Compound	Space group	Case	Method	Remark	Result
Ba4Ru4As3PF4	I4mm	-	DFT-PBEsol	-	energy of mixing ΔE_mix (reference states: BaRuPF and BaRuAsF, both in space group P4/nmm) -1.369 meV atom⁻¹
half-Heusler ZrPdGe	F-43m	-	DFT (LDA)	doubtful	⟨ε∞⟩ 19.58; n∞ (orientational average) 4.424
Au-Ag-In compound Au3Ag2In2	P-1, triclinic	(001) slab, 19.8 Å slab	DFT-r2SCAN	-	workfunction 4.00 eV
Co2HfSi2 (cobalt hafnium silicide)	I4/mmm, tetragonal	Fe(Co) defect, 1 out of 10	HSE03	-	density of states within about 0.4 eV of the Fermi energy 0.311 states/eV per atom
alpha-AlTi3C2	-	Fe(Al) defect, 1 out of 8	PET-OMat-S (machine-learned potential)	-	energy of substitution 1.75 eV
Ba6IrPtAu2	R3	-	PET-MAD-S 1.6 (machine-learned potential)	-	elastic stiffness coefficient c44 14.46 GPa; isotropic Poisson ratio (VRH) 0.339
Pd2Ge (palladium germanide)	I4/mmm, tetragonal	(101) slab, 13.3 Å slab	DFT (LDA)	-	workfunction 4.87 eV
Zn3SSeTe	Imm2, orthorhombic	(100) slab, 6.1 Å slab	HSE06@PBE	-	EA 3.43 eV
TaPtS2Se2	P3m1	neutral Se vacancy (next to 3 Pt), 24-atom cell	rVV10	-	density of states within about 0.4 eV of the Fermi energy 0.433 states/eV per atom
W-Mo-Cr compound W2Mo8Cr	C2/m, monoclinic	-	DFT-HSE06	doubtful: it includes the strain energy of another functional's geometry	enthalpy of formation 0.13 eV/atom
Mg2RhAl3	P63/mmc	-	mTASK	-	density of states within about 0.4 eV of the Fermi energy 0.332 states/eV per atom
V5FeC2 (vanadium iron carbide)	Pmn21, orthorhombic	-	SevenNet-0 (machine-learned potential)	-	B0 233 GPa